Calculated properties

We ran PET-OMat-S (machine-learned potential) on Ag3 S3 Se1 Ta1 [No. 160] and found that its incompressibility is 22 GPa.